cleavage of adsorbed TiNBr into adsorbed TiBr and one N adatom on the (N,Ti)-terminated (100) face of TiN by rev-vdW-DF2 (remark: the saddle has no imaginary mode on a rigid slab) -> TS Ti···N distance (bond cleavage) 3.59 Å, net charge on the adsorbate at the saddle point (Bader partitioning) -0.51 e, ZPE correction to the forward barrier -0.01 eV